Calculated properties

Crystal & Symmetry & Theory & Mean imaginary part of the interband dielectric function from 800 to 2500 nm \\
\hline
orthorhombic AuGa$_{4}$NiY$_{2}$ & Amm2 & r²SCAN & 28 \\
monoclinic As$_{8}$Ni$_{3}$Rh & P2/m & r²SCAN & 26 \\